When randomly located molybdenum vacancy defects (V_Mo) in MoSi$_2$ (I4/mmm) (12.2 defects per 100 lattice sites, i.e. 37% of the Mo sublattice) is calculated with r2SCAN on PBEsol geometries (remark: many defects may have changed form on relaxing), the g(E$_F$), electronic density of states per atom at the Fermi level is 0.21 states/(eV atom).
When Se substituting for O (SeO) in GaInO$_4$Zn (P2/m) (Ga and Zn ordered in rows, charge +3, spin 1/2, on the O site with 1 Ga and 3 In at a mean 2.15 Å, about C1 symmetry, nucleus: Ga with 4 O at 1.81 to 1.93 Å and 1 Se at 2.63 Å, 2.63 Å from the atom with the most spin) is calculated with PBEsol on HSE06 geometries (remark: this charge is never the stable one; the sign means little, as η is near 1), the ⁶⁹Ga quadrupole coupling constant is 29.8 MHz.